Computed values

With CHGNet 0.3.0 (machine-learned potential), we obtain for hexagonal AlGaW4C2 (space group P-6m2) (-1% uniaxial strain along [0001]) a strain-induced change in total energy of 0.290 meV atom⁻¹ and a σ (uniaxial, tension positive) of -0.676 GPa.
With MACE-MPA-0 (machine-learned potential), we obtain for rhombohedral FeNi (space group R-3m) (+1% uniaxial strain along [0001], other dimensions held) a strain-induced change in total energy of 1.250 meV atom⁻¹ and a σ (uniaxial, tension positive) of 3.465 GPa.
Calculations on monoclinic BaBiO3 (space group C2/m) (+6.75% shear strain between [010] and [001]) with DFT (PBEsol) yield a strain-induced change in total energy of 10.33 meV atom⁻¹ and a shear stress component of 3.362 GPa.
With PET-MAD-S 1.6 (machine-learned potential), we obtain for AgAlS2 (space group P3m1) (+1% uniaxial strain along [1-100]) a strain-induced change in total energy of 0.544 meV atom⁻¹ and a σ (uniaxial, tension positive) of 0.912 GPa.
Calculations on monoclinic CoOsSb4 (space group P2/m) (-1% biaxial strain in the (001) plane) with DFT-LDA yield a strain-induced change in total energy of 3.732 meV atom⁻¹ and a half-trace of the in-plane stress tensor (compression negative) of -3.024 GPa.
Calculations on trigonal Ga6P5As (space group P3m1) (-1% biaxial strain in the (0001) plane) with PET-OMAD-S (machine-learned potential) yield a strain-induced change in total energy of 2.285 meV atom⁻¹ and a half-trace of the in-plane stress tensor (compression negative) of -1.805 GPa.
With DFT (PBEsol), we obtain for trigonal Ga2AgLiO4 (space group P3m1) (+1.2% uniaxial strain along [0001]) a strain-induced change in total energy of 0.550 meV atom⁻¹ and a σ (uniaxial, tension positive) of 1.437 GPa.
With PET-MAD-S 1.6 (machine-learned potential), we obtain for defect chalcopyrite CdAl2S4 (space group I-4) (+1.2% biaxial strain in the (110) plane) a strain-induced change in total energy of 1.885 meV atom⁻¹ and a half-trace of the in-plane stress tensor (compression negative) of 1.066 GPa.
With PBE+D4, we obtain for tetragonal MgNaSb (space group P4/nmm) (-3.6% biaxial strain in the (001) plane) a strain-induced change in total energy of 15.95 meV atom⁻¹ and a half-trace of the in-plane stress tensor (compression negative) of -2.771 GPa.
With GFN1-xTB (tight binding), we obtain for monoclinic Si6Ge3CSn2 (space group Cm) (-2.25% biaxial strain in the (001) plane) a strain-induced change in total energy of 7.437 meV atom⁻¹ and a half-trace of the in-plane stress tensor (compression negative) of -1.571 GPa.
With SevenNet-l3i5 (machine-learned potential), we obtain for tetragonal TiZr2HfO8 (space group I-4) (+1.5% biaxial strain in the (110) plane) a strain-induced change in total energy of -1.562 meV atom⁻¹ and a half-trace of the in-plane stress tensor (compression negative) of -0.432 GPa.
Calculations on cubic Hf3GeO8 (space group P-43m) (+2% biaxial strain in the (111) plane) with SevenNet-l3i5 (machine-learned potential) yield a strain-induced change in total energy of 8.017 meV atom⁻¹ and a half-trace of the in-plane stress tensor (compression negative) of 5.741 GPa.